- amorphous SiO$_{2}$ surface with a coverage of 4.1 OH/nm², etch step (*O)2SiF2 + FNO(g) → (*O)SiF3 + *ONO (FNO breaking the Si-O back bond; once the site has reacted with 1 HF), at the Si that starts bonded to F at 1.57, F at 1.58, O at 1.60 and O at 1.61 Å, whose 1.61 Å bond breaks, 1.45 nm² cell: r2SCAN+rVV10 (remark: one patch of a glass that a learned potential made; one site of one small amorphous model; the surface is metastable, as it has a lower form) slab HOMO energy vs. vacuum before the reaction step -8.03 eV, E$_{LUMO}$ − E$_{vac}$ of the slab before reaction -1.70 eV, shift in the cell's outward dipole moment in the adsorbed-product state, referenced to the surface before the step 0.08 e Å
- Si(110) surface with each topmost Si atom bonded to one H atom, etch step (*Si)(*SiH)SiCl2 + Cl2(g) → (*SiH)SiCl3 + *SiCl (Cl2 breaking the Si-Si back bond; once the site has reacted with 1 HCl), 1.25 nm² cell: r2SCAN+rVV10 (remark: its k-points omit Γ, so the gap may be too wide) slab HOMO energy vs. vacuum before the reaction step -5.55 eV, E$_{LUMO}$ − E$_{vac}$ of the slab before reaction -3.52 eV